DFT results

Zr4N2O5 (I4cm), +2% biaxial strain in the (110) plane, other dimensions held | DFT-r2SCAN | static relative permittivity 33.6
GaAlAs2 (P-4m2), +5.4% shear strain between [100] and [001] | DFT-PBEsol (remark: doubtful) | static relative permittivity 13.6